* (101) surface of α-cristobalite SiO₂ with a single-silanol density of 4.9 nm⁻², etch step (*O)2SiCl2 + HCl(g) → (*O)SiCl3 + *OH (HCl breaking the Si-O back bond; once the site has reacted with 1 HCl), lateral cell size: 1.63 nm²: r²SCAN+rVV10 (remark: so low a frequency is only rough) transition-state imaginary frequency ν‡ (lower limit) 125 1/cm